Computed values

| compound | space group | system | functional | calculated bandgap [eV] | measured |
|---|---|---|---|---|---|
| 3R-WS2 | R3m | at 1 GPa | GFN1-xTB (tight binding) | 1.76 | WS2 (3R, R3m) at ambient pressure: optical gap 2.07 eV |